Simulation summary

Mg on Si's site next to N on C's site in 4H-SiC in P63mc (4H polytype, charge +1, spin 1, on the hexagonal site of C and the quasi-cubic site of Si, about Cs symmetry, nucleus: C with 3 Si at 1.85 to 1.87 Å and 1 Mg at 2.13 Å, with the most spin, mean of 2 alike) was studied in r2SCAN on HSE06 geometries (remark: in a test radical the isotropic part was over 25% off the all-electron value), where its carbon-13 contact hyperfine coupling equals 28.4 MHz and its dipolar part of the ¹³C hyperfine interaction, (A∥ − A_iso)/2 equals 19.2 MHz.